We ran r²SCAN on cubic ReCo₂(1 1 0) surface (Fd3̄m, No. 227) and found that its work function φ is 4.55 eV.

When orthorhombic CrGa₄(0 0 1) surface (Pnnm, No. 58) is calculated with r²SCAN, the work function φ is 4.46 eV.

When cubic LiPt₇(1 1 0) surface (Fm3̄m, No. 225) is calculated with r²SCAN, the work function φ is 5.04 eV.

We ran r²SCAN on hexagonal CrS(101̄2) surface (P6₃/mmc, No. 194) and found that its work function φ is 4.29 eV.